DFT results

formula	symmetry	theory	magnetic moment per atom [Bohr magnetons per atom]
CuInNpSe3	Cmcm	r2SCAN+rVV10	0.00
Cr2FeC2	Cmcm	DFT (r2SCAN)	0.00